DFT results

formula	space group	case	theory	lattice thermal conductivity along the c axis at 600 K (BTE, r2SCAN+U) [W/mK]
AcVO$_{4}$	P2$_{1}$/c	temperature: 600	r2SCAN+U	1.66